DFT results

| compound | system | method | remark | result |
|---|---|---|---|---|
| bond cleavage in Al(CH₃)₃* yielding Al(CH₃)₂* and CH₃* on the Al-terminated θ-CuAl₂(001) facet with a pre-existing Cl adlayer of 5.5 atoms per nm² | 1.46 nm² cell | rev-vdW-DF2 | this method missed its lab check on clean surfaces' barriers; the surface itself rearranges; the layer rearranges into a higher form than its reference, and a lower one may exist; it binds differently on the clean surface | transition-state destabilisation relative to the clean surface, both energies referenced to the gas (positive = less stable) 0.49 eV |
| CoCp2 adsorbed on amorphous HfO2 with 6.7 OH per nm² | coverage 0.84 per nm², intact | r²SCAN+rVV10 | one small patch, and a learned potential made the glass | Q_Bader(adsorbate), net 0.00 e; adsorbate-induced shift of the vacuum level -0.05 eV; absolute Hirshfeld spin moment of the adsorbate 0.98 μ_B |
| Pt(MeCp)Me3 adsorbed on hydroxylated hexagonal La2O3(0001), with 10.0 OH per nm² | coverage 0.83 per nm², intact | r²SCAN+rVV10 | one of several forms of this termination; the surface is metastable, as it has a lower form | deformation energy of the surface 0.03 eV; deformation energy of the adsorbate 0.03 eV; adsorbate-surface interaction energy E_int at the adsorbed geometry -0.88 eV; nonlocal dispersion contribution to the adsorption energy -0.54 eV |
| the (110) surface of tetragonal (P42/nmc) Hf0.5Zr0.5O2 | indexed on the primitive cell, with water at a chemical potential of -1.5 eV from a free molecule's energy at 0 K, lowest termination found | r²SCAN+rVV10 | this method missed its lab check | surface energy 1.59 J/m² |
| wurtzite Al0.75Sc0.25N with Ga on 16.7% of the cation sites | (0001) film at +1% biaxial strain, one quasi-random Al28Sc12Ga8N48 cell | LDA | not checked against measurements | longitudinal wave velocity along the c axis at constant electric displacement 8.44 km s⁻¹ |
| the gas-phase oxidative addition Ru(cymene) + NH3 → RuH(cymene)(NH2) | cymene: p-cymene | ωB97X-D3(BJ) | - | distance in the product between the formerly bonded N and H atoms 2.37 angstrom; residual N···H Mayer bond order in the product after cleavage of that bond 0.06; Ru-N distance in the product (new bond) 1.90 angstrom; Ru-N Mayer BO (bond formed, product) 1.04; Ru-H distance in the product (new bond) 1.62 angstrom; Ru-H Mayer BO (bond formed, product) 0.89 |
| C on O's site in a stack of orthorhombic Hf0.5Zr0.5O2 between W(001) electrodes with 6.0 more O per nm² | in the electrode's outer plane at interface 1, at a site bonded to 1 W + 2 Zr, 7.5×10¹³ per cm² | HSE | one site in one model; the defect moves or rebonds away from this site; only its sign was checked against measurements | electron barrier shift (positive for an increase in effective work function) -0.24 eV |
| HF-induced splitting of Ga(OH)₂(H₂O)-AsH₂ (GaAs model cluster) at its Ga–As bond under aqueous conditions | 3 further explicit waters, etchant at 1 mol/L, a path on which the metal first binds the new group | LC-ωPBE-D3(BJ)/SMD//B3LYP-D4 | this method missed its lab check; includes the metal's uptake of water; the metal may hold too few waters | ΔG of the product complex vs. separated reactants (25 °C) -15.2 kJ mol⁻¹ |
| bare ruthenium(0001) | reaction [C2H5S]* + Ru(EtCp)2 → EtCp* + [C2H5S]Ru(EtCp) (Ru(EtCp)2 = bis(ethylcyclopentadienyl)ruthenium) at a full inhibitor layer of diethyl sulfide (bound by Et2S → C2H5S* + C2H5*; 2.5 per nm²), 1.57 nm² cell | rev-vdW-DF2//r²SCAN+rVV10 | not checked against measurements | reaction energy to the adsorbed products, relative to the separated reactants 1.36 eV; E(separated products) − E(separated reactants) 2.45 eV |
| HfO₂ + 18.8 at.% Yb (cation basis), orthorhombic Pbca, antipolar, with 4.69% of O sites empty to balance the dopant charge | stress-free, one quasi-random Hf26Yb6O61 cell | r²SCAN | not checked against measurements; the polar phase is strongly distorted; a more distorted form of the stress-free polar phase is lower; the antipolar phase is strongly distorted | ΔE vs. Pca2_1 -28.9 meV per formula unit |
| Cu single atom + 2 V_Se2 (adjacent columns) in free-standing 1H-MoSe₂ monolayer | - | HSE06+rVV10 on r²SCAN+rVV10 geometries | not checked against measurements; leaving the opening costs more | penetration barrier through the sheet from the landing site 1.46 eV |
| B₂H₆ adsorbed on H-terminated 4H-SiC(0001), with one H on each top Si atom | coverage 1.02 per nm², intact | r²SCAN+rVV10 | not checked against measurements | E_ads (negative for stable adsorption) -0.16 eV |